First-principles data

optB88-vdW//r2SCAN+rVV10 predicts that the reaction [C4H9S]* + Mo(CO)6 → [C4H9S]Mo(CO)5* + CO at a full inhibitor layer of butanethiol (bound by BuSH → C4H9S* + ½ H2; 5.6 per nm²) on clean (100)-oriented TiN surface (1.78 nm² cell) (remark: not checked against measurements; from a constrained structure, not a true saddle; the reference layer relaxed to a lower form) has a TS energy relative to separated reactants of 4.79 eV.

optB88-vdW//r2SCAN+rVV10 predicts that the reaction Mo(CO)6 → Mo(CO)5* + CO* at a full inhibitor layer of (dimethylamino)dimethyl(octyl)silane (bound by SiMe2(nOct)(NMe2) → SiC11H26N* + CH3*; 1.3 per nm²) on clean W(110) (1.48 nm² cell) (remark: not checked against measurements; the inhibitors move aside, over an unknown barrier; the top may be a constrained point on the way into the layer) has a TS energy relative to separated reactants of -0.15 eV and a shift of the transition-state energy by the inhibitor, inhibited less uninhibited surface, each at its best site of 4.35 eV.

rev-vdW-DF2//r2SCAN+rVV10 gives the reaction [C2H3O2]* + CoCp(CO)2 → [C2H3O2]Co(C5H5)(CO)* + CO (CoCp(CO)2 = dicarbonyl(cyclopentadienyl)cobalt) at a full inhibitor layer of acetic acid (bound by AcOH → C2H3O2* + ½ H2; 7.6 per nm²) on clean Ru(0001) (1.57 nm² cell) (remark: not checked against measurements; its electronic state is in doubt) a TS energy relative to separated reactants of 2.02 eV and an activation barrier relative to the adsorbed state of 2.40 eV.

optB88-vdW//r2SCAN+rVV10 gives the reaction Ru(PhEt)(Et-chd) → Ru(PhEt)* + Et-chd (Ru(PhEt)(Et-chd) = (1-ethyl-1,4-cyclohexadiene)(ethylbenzene)ruthenium) at a full inhibitor layer of (dimethylamino)trimethylsilane (bound by SiMe3(NMe2) + H* → SiC3H9* + C2H7N; 2.8 per nm²), less one molecule per cell, on amorphous SiO2 surface bearing 4.1 OH groups per nm² (1.45 nm² cell) (remark: not checked against measurements; from a constrained structure, not a true saddle; one patch of a glass that a learned potential made; the constraint may raise the top; the slab has a lower form; the true top may be higher) a TS energy relative to separated reactants of 1.61 eV, an activation barrier relative to the adsorbed state of 2.76 eV and a shift of the transition-state energy by the inhibitor, inhibited less uninhibited surface, each at its best site of 1.63 eV.

rev-vdW-DF2//r2SCAN+rVV10 gives the reaction O-H* + MoF6 → O-MoF5* + HF on aminated (001) facet of monoclinic HfO2 with bridge sites occupied by NH2 at 3.8 groups/nm² and OH at 3.8 groups/nm² (1.06 nm² cell) (remark: r2SCAN+rVV10 missed its lab check on barriers; a lower path may exist; the slab has a lower form) a TS energy relative to separated reactants of -0.23 eV and a largest local barrier along the path, from an on-path minimum of 0.87 eV.

rev-vdW-DF2//r2SCAN+rVV10 gives the reaction [C4H9S]* + CoCp(CO)2 → C5H5* + [C4H9S]Co(CO)2 (CoCp(CO)2 = dicarbonyl(cyclopentadienyl)cobalt) at a full inhibitor layer of butanethiol (bound by BuSH → C4H9S* + ½ H2; 6.1 per nm²) on bare Cu(111) (1.48 nm² cell) (remark: not checked against measurements; an inhibitor lifts off the surface, over an unknown barrier; from a constrained structure, not a true saddle; its electronic state is in doubt) a TS energy relative to separated reactants of 3.37 eV and an activation barrier relative to the adsorbed state of 3.72 eV.

rev-vdW-DF2//r2SCAN+rVV10 predicts that the reaction O-H* + Ru(EtCp)2 → O-Ru(EtCp)* + EtCpH (Ru(EtCp)2 = bis(ethylcyclopentadienyl)ruthenium) at a full inhibitor layer of bis(dimethylamino)dimethylsilane (bound by SiMe2(NMe2)2 + H* → SiC4H12N* + C2H7N; 1.9 per nm²), less one molecule per cell, on disordered RuO2 layer on Ru(0001), with 3.8 OH per nm² (a model of ruthenium's native oxide) (1.57 nm² cell) (remark: not checked against measurements; its electronic state is in doubt; one patch of a glass that a learned potential made) has a TS energy relative to separated reactants of 0.87 eV, an activation barrier relative to the adsorbed state of 1.71 eV, a shift of the transition-state energy by the inhibitor, inhibited less uninhibited surface, each at its best site of 0.41 eV, an energy of the adsorbed products relative to the separated reactants of 0.54 eV and a reaction energy from the separated reactants to the separated products of 0.49 eV.

r2SCAN+rVV10 gives the reaction N-H* + MoO2Cl2 → N-MoO2Cl* + HCl at a full inhibitor layer of butanethiol (bound by BuSH + NH2* → C4H9S* + NH3; 3.4 per nm²), less one molecule per cell, on NH2- and H-passivated Si(100)-(2×1) with one of each on every dimer and the NH2 groups lined up on a single side of the row (1.18 nm² cell) (remark: not checked against measurements; an unconfirmed saddle) a TS energy relative to separated reactants of 0.19 eV, an activation barrier relative to the adsorbed state of 1.36 eV and a shift of the transition-state energy by the inhibitor, inhibited less uninhibited surface, each at its best site of 0.87 eV.